O vacancy close to the interface of a HfO2/SiO2 gate stack on Si0.5Ge0.5(001) biaxially strained to match Si, 0.3 Å into the Si0.5Ge0.5 from interface 1, the upper (001) face of Si0.5Ge0.5 against SiO2, total charge 0, reaction: Si-Si + HF → Si-F + H-Si by r²SCAN + harmonic transition-state theory (remark: one path at one site in one model; an end point may not be fully relaxed; more than one step, with one saddle converged; only H's modes are counted; no tunnelling; not checked against measurements) → kinetic isotope effect on the reverse rate, hydrogen over deuterium (at 125 °C) 2.0, kinetic isotope effect on the reverse rate, hydrogen over deuterium (at 400 °C) 1.6
Si DB with Si_2O backbonding near the interface of HfO2/SiO2/Si(001), 0.6 Å into the Si from interface 1, the upper (001) face of Si against SiO2, total charge +1, reaction: Si-H → bare Si + H in a nearby bond by r²SCAN + harmonic transition-state theory (remark: one path at one site in one model; the products have a lower arrangement; only H's modes are counted; no tunnelling; the same calculation in HSE06 missed its lab check) → kinetic isotope effect on the reverse rate, hydrogen over deuterium (at 125 °C) 1.9, kinetic isotope effect on the reverse rate, hydrogen over deuterium (at 400 °C) 1.6
Si₂Ge≡Si• defect at the SiO2/Si0.5Ge0.5(001) interface, Si0.5Ge0.5 pseudomorphic to Si, 0.8 Å into the Si0.5Ge0.5 from interface 2, total charge +1, reaction: Si-H + H in a bond of the channel → bare Si + H2 by r²SCAN + harmonic transition-state theory (remark: one path at one site in one model; only H's modes are counted; no tunnelling; the same calculation in HSE06 missed its lab check) → kinetic isotope effect on the reverse rate, hydrogen over deuterium (at 125 °C) 2.5, kinetic isotope effect on the reverse rate, hydrogen over deuterium (at 400 °C) 2.2
normal Si–Si bond in the vicinity of the Si(001)-SiO2 interface (model no. 2), 1.9 Å into the Si from interface 1, total charge +1, reaction: Si-H-Si → Si-Si + H on a nearby anion by r²SCAN + harmonic transition-state theory (remark: one path at one site in one model; the products have a lower arrangement; only H's modes are counted; no tunnelling; not checked against measurements) → kinetic isotope effect on the reverse rate, hydrogen over deuterium (at 125 °C) 5.0, kinetic isotope effect on the reverse rate, hydrogen over deuterium (at 400 °C) 2.7
DB_Si (Ge2O back-bond configuration) near the Si0.75Ge0.25(001)/SiO2/HfO2 interface (Si0.75Ge0.25 at the in-plane lattice constant of Si), 0.4 Å into the Si0.75Ge0.25 from interface 4, the lower (001) face of Si0.75Ge0.25 against SiO2, total charge 0, reaction: Si• + HF → Si-F + H by r²SCAN + harmonic transition-state theory (remark: one path at one site in one model; the released atom ends up bonded, not free; an end point may not be fully relaxed; more than one step, with one saddle converged; only H's modes are counted; no tunnelling; not checked against measurements) → kinetic isotope effect on the reverse rate, hydrogen over deuterium (at 125 °C) 2.5, kinetic isotope effect on the reverse rate, hydrogen over deuterium (at 400 °C) 1.8
oxygen vacancy near the interface of nitridation-treated SiO2 on the polar surfaces of 4H-SiC, 0.6 Å into the amorphous SiO2 from interface 2, the C face, (000-1), of 4H-SiC against nitrided SiO2, total charge +1, reaction: among the atoms of Si-H-C, a step that breaks C-H and forms C-Si and O-H by r²SCAN + harmonic transition-state theory (remark: one path at one site in one model; a more direct path may be much lower; the products have a lower arrangement; only H's modes are counted; no tunnelling; not checked against measurements) → kinetic isotope effect on the reverse rate, hydrogen over deuterium (at 125 °C) 3.3, kinetic isotope effect on the reverse rate, hydrogen over deuterium (at 400 °C) 2.1
an O vacancy near the interface of SiO2 on Si0.75Ge0.25(001) strained to Si, 2.0 Å into the amorphous SiO2 from interface 1, total charge +1, reaction: among the atoms of Si-H-Si, a step that breaks Si-H and forms Si-Si and O-H by r²SCAN + harmonic transition-state theory (remark: one path at one site in one model; a more direct path may be much lower; the products have a lower arrangement; only H's modes are counted; no tunnelling; not checked against measurements) → kinetic isotope effect on the reverse rate, hydrogen over deuterium (at 125 °C) 4.5, kinetic isotope effect on the reverse rate, hydrogen over deuterium (at 400 °C) 2.6
As DB (backed by 2 Ga + 1 In) near the Al2O3/In0.5Ga0.5As(110) interface, 1.1 Å into the In0.5Ga0.5As from interface 2, the lower (110) face of In0.5Ga0.5As against Al2O3, total charge 0, reaction: As-H → bare As + H in a nearby bond by r²SCAN + harmonic transition-state theory (remark: one path at one site in one model; the products have a lower arrangement; only H's modes are counted; no tunnelling; not checked against measurements) → kinetic isotope effect on the reverse rate, hydrogen over deuterium (at 125 °C) 2.4, kinetic isotope effect on the reverse rate, hydrogen over deuterium (at 400 °C) 1.8